Computed values

CoAl in R-3m, no. 166 by PBE => DOS near EF (about ±0.2 eV) 0.863 states/eV per atom, average vF 2.622 10⁵ m/s, spin polarization P close to the Fermi level -43.53 %, largest atomic spin magnetic moment 1.409 Bohr magnetons
K2Na2OCl2 in I4/mmm, no. 139 by r2SCAN => volume per atom 26.3 Å3/atom
InGaSe2 in P-3m1, no. 164, Ga-site Zn (Zn_Ga), -1.2% biaxial strain in the (0001) plane, 1/8 doping by PBE+D3(BJ) (remark: doubtful) => substitution energy 0.63 eV
TaMoSe4, Se-site Cl (Cl_Se) (next to 1 Mo and 2 Ta) in a sheet, 1 out of 24 by optB88-vdW => DOS near EF (about ±0.4 eV) 0.444 states/eV per atom
BiSbTe3 in R3m, no. 160, two-dimensional crystal, 2-layer-thick film by PBEsol+D3(BJ) => energy of cleavage 0.80 J m-2
alpha-cristobalite SiO2 in P41212, neutral H interstitial, 24-atom cell by PBE => total spin moment ms of the cell 1 Bohr magnetons, largest atomic spin magnetic moment 0.380 Bohr magnetons
AlWMo in I4mm, (100) surface, 8.1 Å film by optB88-vdW => work function φ 3.88 eV
orthorhombic BaF2 in Pnma, (010) surface, 6.2 Å film by PBEsol => E_vac − E_VBM 6.30 eV